DFT results

Sn₄Se₃S₃ [P2/m]
functional: optPBE-vdW
E_f: -0.43 eV atom⁻¹

SrPdF₆ [Fm3̄m], +3% equibiaxial strain in (001), other strain components zero
functional: HSE06 hybrid DFT
frequency of the lowest Γ-point optical mode (negative values denote imaginary frequencies): 34.54 cm-1